Computed values

## La₂Ni₂Au (space group No. 65), (1 0 0) facet, t_film = 7.8 Å
r²SCAN results
calculated bandgap energy: 0.00 eV

## Pt₃CuAl₆ (space group No. 156), (11-20) facet, t_film = 8.4 Å
HSE03 results
remark: doubtful
mean density of states in a window of roughly ±0.2 eV centred on E_F: 0.316 states/eV per atom

## Na₂ZnGe₂Se₆ (space group No. 69), arsenic replacing selenium (2-fold site), substituted fraction x = 1/24
HSE06 results
calculated largest eigenvalue gap in the neighborhood of the Fermi level: 1.180 eV
calculated HOMO-LUMO gap: 1.180 eV
total magnetic moment per cell: 1 μ_B
largest single-site spin moment (m_max): 0.446 μ_B
experiment: undoped Na2ZnGe2Se6 (tetragonal): band gap = 2.36 eV

## Al₂CS (space group No. 115), zinc replacing aluminum, substituted fraction x = 1/16
SevenNet-l3i5 (machine-learned potential) results
substitutional energy: 2.34 eV

## TiMnAl₂ (space group No. 123)
PBEsol results
mean density of states in a window of roughly ±0.4 eV centred on E_F: 0.747 states/eV per atom
near-E_F spin polarization: -20.03 %
largest single-site spin moment (m_max): 2.291 μ_B

## Ba₂Zn₃Ga₄Sn (space group No. 115), neutral barium self-interstitial, supercell of 30 atoms
optB88-vdW results
mean density of states in a window of roughly ±0.4 eV centred on E_F: 0.305 states/eV per atom

## Li₄Ca₃Si₂N₆ (space group No. 12), neutral silicon-on-lithium antisite, 30-atom supercell, referenced to the pure elements
HSE06 results
remark: doubtful: it includes the strain energy of another functional's geometry
E_f: 4.17 eV

## NaAg2SbBr6 (space group R3)
r2SCAN+D3(BJ)-ATM results
calculated largest eigenvalue gap in the neighborhood of the Fermi level: 2.623 eV
calculated HOMO-LUMO gap: 2.623 eV

## Cd₂HgS₃ (space group No. 36), (1 0 0) facet, t_film = 12.4 Å
N12 results
remark: doubtful: it includes the strain energy of another functional's geometry
surface energy: 0.29 J/m2

## ScPdIn₂, film with its surfaces parallel to the (001) planes, approximately 11 Å thick, indexed in the ordered unit cell, with Mg on the outermost In sites
PBEsol results
vacuum work function: 3.41 eV

## BaSnS₃ (space group No. 62), (0 1 0) facet, t_film = 3.9 Å
PBEsol results
electron affinity: 3.77 eV

## BaSrCuGe (space group R3m)
optB88-vdW results
remark: doubtful: it includes the strain energy of another functional's geometry
E_form: -0.36 eV atom⁻¹

## Cs₂RuO₂Cl₄ (space group No. 139), (1 0 1) facet, t_film = 11.6 Å
HSE06 results
electron affinity: 4.01 eV

## L12 TaCo₃, tungsten replacing tantalum, substituted fraction x = 1/8
SG4 results
mean density of states in a window of roughly ±0.4 eV centred on E_F: 1.026 states/eV per atom

## HfZr₂MoC₄ (space group No. 160)
MACE-MPA-0 (machine-learned potential) results
V/N: 12.3 Å^3/atom

## La₂AuAl₆Ge₄ (space group No. 166)
PET-OMAD-S (machine-learned potential) results
lowest Γ-point phonon frequency excluding acoustic modes (imaginary reported as negative): 42.44 1/cm

## K2MnI5 (space group I4mm), (100) surface, 8.3 Å film
HSE06 results
largest single-site spin moment (m_max): 4.328 μ_B

## copper aluminium diselenide (space group No. 84), (1 0 1) facet, t_film = 16.7 Å
HSE12 results
remark: doubtful: it includes the strain energy of another functional's geometry
surface energy: 0.38 J/m2

## La₂PdZn₄Ga₃ (space group No. 115), neutral gallium-on-lanthanum antisite, 30-atom supercell, referenced to the pure elements
r2SCAN+SOC results
remark: doubtful: it includes the strain energy of another functional's geometry
E_f: 3.73 eV

## Ga7AlTe2Se6 (space group P3m1), Cl substituting for Se (site 5 of 6), 1 in 18
HLE16 results
calculated largest eigenvalue gap in the neighborhood of the Fermi level: 1.212 eV
calculated HOMO-LUMO gap: 0.000 eV

## Hf₄Ti₃C₂N₅ (space group No. 160), bismuth replacing hafnium (site 2 of 4), 8.33% Bi-doped
PBEsol results
mean density of states in a window of roughly ±0.4 eV centred on E_F: 0.293 states/eV per atom

## BaMgAu2Cd (space group C2)
SevenNet-l3i5 (machine-learned potential) results
θ_D from the mean sound velocity: 137.4 K

## Au₂Ag₇Ga₂ (space group No. 12)
HSE06 results
remark: doubtful: it includes the strain energy of another functional's geometry
E_form: -0.04 eV atom⁻¹

## Y₃Ir₂Pd (space group No. 65), neutral palladium-on-yttrium antisite (8-fold site), supercell of 24 atoms
r2SCAN+SOC results
mean density of states in a window of roughly ±0.4 eV centred on E_F: 0.443 states/eV per atom